We ran DFT-r2SCAN on interstitial O near the interface of amorphous HfO2 on amorphous In2O3 (6.8 Å into the amorphous In2O3 from interface 1, bonded to 1 In + 2 O at charge +2, bonded to 4 In at charge -2) (remark: one site in one model; shallow levels aren't counted; the defect moves or rebonds away from this site; its depth differs with its charge) and found that its stable charge state q at E_F = E_V (amorphous In2O3) is 2 e and its stable charge state at the CBM of amorphous In2O3 is 0.00 e.